GaP doped to 10^17.7 cm⁻³ with beryllium, grown at 900 °C in 10^−2 bar of hydrogen with the anion chemical potential a fraction 0.45 of the way from the anion-poor to the anion-rich limit, and subsequently annealed at 500 °C
functional: r²SCAN
remark: in holes, at the solubility limit
log10 of the doping limit in cm⁻³: 20.14

hexagonal K2Pt3Tl5 [P6/mmm], (0001) face
functional: r2SCAN
work function φ: 1.50 eV

orthorhombic TlF [Pbcm]
functional: vdW-DF-cx
calculated difference between the minimum direct gap and the fundamental band gap of the freestanding monolayer: 0.00 eV
isolated-layer ionization energy IE (work function if metallic): 5.86 eV
vacuum level difference across the freestanding monolayer: 0.00 eV
calculated bandgap difference ΔEg (isolated layer minus bulk crystal): 0.77 eV
net sheet magnetisation of a free-standing layer: 0 μB per nm²

monoclinic TiWRu2P2 [P21/m]
functional: r2SCAN
volume: 13.6 A^3/atom

cubic IrBe [Pm-3m], (211) face
functional: r2SCAN
specific surface energy: 3.03 J/m2

tetragonal IrPt5Sn2 [I4mm]
functional: r2SCAN
crystallographic density Dx: 17.96 g/cm³
energy above the convex hull of competing phases: 169 meV per atom
cohesive energy: 5.46 eV per atom
DOS(EF): 0.97 per eV per atom

Ga4Si [F-43m]
functional: r²SCAN+rVV10
volume: 37.4 A^3/atom

cubic ErZrRu2 [Fm-3m]
functional: r2SCAN
volume: 17.9 A^3/atom

MgZn3Se4 on Ga3InAs4 at +0.32% strain, cation first
functional: HSE06 with PBE spin-orbit shift and PBE potential alignment
remark: positive if it keeps its carrier in the second material
valence band offset: 1.53 eV
CBO: 0.129 eV

monoclinic TlGaF4 [C2/c]
functional: r²SCAN+rVV10
electron self-trapping energy: 0.07 eV
electron polaron level below the CBM: 2.49 eV

14 µm thick 3C-C layer with a doping concentration of 2 × 10¹⁵ cm⁻³
functional: Band-to-band tunnelling model with HSE06 gap and PBE momentum matrix elements
remark: an upper limit
log10 tunneling leakage at breakdown: -20 A/cm²

wurtzite AlP [P63mc], (10-10) surface, against: water
functional: r²SCAN+rVV10
depth of the valence band maximum below the vacuum level in semilocal DFT: 5.91 eV
semi-local DFT electron affinity (EA): 3.68 eV